A two-dimensional structure of Sn$_3$O$_4$ (P2$_1$/c, No. 14) (2 ML) was studied in HSE06+D3, where its calculated minimum direct band gap equals 2.913 eV. A neutral V$_\text{Ni}$ center in NiAl$_7$ (Fm$\bar{3}$m, No. 225) (64-atom cell, Al-rich growth conditions) was studied in DFT-r2SCAN, where its E$_{form}$ equals 0.54 eV. SrMgIn3 (F222) was studied in DFT-PBEsol, where its Debye temperature (elastic) equals 239.4 K. Within DFT-r2SCAN, a Ti$_\text{Zr}$ center in Zr$_2$MoB$_6$ (P6/mmm, No. 191) (1 of 12 replaced) (remark: doubtful: it includes the strain energy of another functional's geometry) is found to have a ΔE$_{sub}$ of 0.04 eV. Within DFT-r2SCAN, the (11$\bar{2}$0) surface plane of Ru$_2$Co$_2$NiAl$_5$ (R$\bar{3}$m, No. 166) (slab thickness = 8.2 Å) is found to have a WF of 4.84 eV. Within DFT-HSE06, the (100) surface plane of Ba$_2$TaS$_2$Se$_2$ (I4/mmm, No. 139) (slab thickness = 11.9 Å) is found to have a calculated bandgap of 0.00 eV. La4CoTe2 (I4/mmm) was studied in DFT-r2SCAN, where its V/N equals 30.8 Å^3/atom. Within DFT-HSE06, the (010) surface plane of ordered PbS$_{0.6}$Te$_{0.4}$ (R$\bar{3}$m, No. 166) (slab thickness = 6.5 Å) is found to have a calculated minimum direct band gap of 0.244 eV. V$_4$AuAsN$_2$ (P$\bar{6}$m2, No. 187) was studied in PET-MAD-S 1.6 (machine-learned potential), where its ΔE$_f$ equals -0.79 eV atom⁻¹. Within DFT-HSE06, a neutral Ge$_\text{Sn}$ center (2-fold site) in ordered Sn$_{0.5}$Ge$_{0.5}$S$_{0.25}$Te$_{0.75}$ (Pm, No. 6) (32-atom cell, chemical potentials of the pure elements) (remark: doubtful: it includes the strain energy of another functional's geometry) is found to have an E$_{form}$ of 0.58 eV. Within DFT-PBEsol, hexagonal LaH$_3$O$_3$ is found to have a calculated minimum direct band gap of 3.694 eV. In2Al2As2PSb (Cm) was studied in r²SCAN+SOC, where its enthalpy of mixing ΔH$_{mix}$ from the Cm end members In$_2$Al$_2$P$_3$Sb and In$_2$Al$_2$As$_3$Sb equals 1.453 meV per atom. Within MACE-MPA-0 (machine-learned potential), K$_2$CdSnS$_4$ (C2, No. 5) is found to have a ΔE$_f$ of -0.86 eV atom⁻¹. Within DFT-PBEsol, AuCu$_5$Sn$_6$ (P$\bar{3}$1m, No. 162) is found to have a wavenumber of the lowest-lying optical phonon at the Brillouin zone centre (negative if imaginary) of 56.83 cm^-1. Within HISS, a (0001) film of Mg2CuAl (about 13 Å thick (on the ordered crystal's own axes)) is found to have a calculated bandgap of 0.00 eV. Within r²SCAN-L, the (11$\bar{2}$0) surface plane of HfPd$_2$P$_2$ (P$\bar{3}$m1, No. 164) (slab thickness = 7.8 Å) is found to have a surface energy σ of 1.10 J/m². The (010) surface of Mg4La2PtPd (Amm2) (4.3 Å film) was studied in HISS (remark: doubtful: it includes the strain energy of another functional's geometry), where its surface energy σ equals 0.88 J/m². Within MACE-MPA-0 (machine-learned potential), Ca2RuIrO6 (C2/m) is found to have a Debye temperature (elastic) of 454.3 K. Within DFT-r2SCAN, the (110) surface plane of Sc$_4$WRu$_5$ (P4/mmm, No. 123) (slab thickness = 6.6 Å) is found to have a mean nearest-neighbour (NN) spacing of 2.661 Å, a film thickness (nucleus to nucleus) of 4.734 Å and a shortest interatomic contact of 2.508 Å. Mo substituting for V in VRuRhZn (F-43m) (1 in 8) was studied in r²SCAN+D3(BJ)-ATM, where its ΔE$_{sub}$ equals 1.41 eV. A Hf$_\text{Y}$ center (13-fold site) in Y$_4$Rh$_3$Au (P4/mmm, No. 123) (1 of 16 replaced) was studied in DFT-PBEsol, where its DOS within ~0.4 eV of E$_F$ equals 0.561 states/eV per atom. Within DFT-r2SCAN, a Rh$_\text{Sn}$ center in pyrite-type SnO$_2$ (Pa$\bar{3}$, No. 205) (1 of 16 replaced) is found to have a ΔE$_{sub}$ of 3.56 eV. A Ni$_\text{Au}$ center (8-fold site) in Sr$_3$Au$_9$Ag$_2$ (C2/m, No. 12) (1 of 18 replaced) was studied in PET-OMat-S (machine-learned potential), where its ΔE$_{sub}$ equals 0.67 eV. The (001) surface plane of ErS (Fm$\bar{3}$m, No. 225) (slab thickness = 10.9 Å) was studied in DFT-PBEsol (remark: not the ground state), where its net spin moment equals 1.15 μB/atom.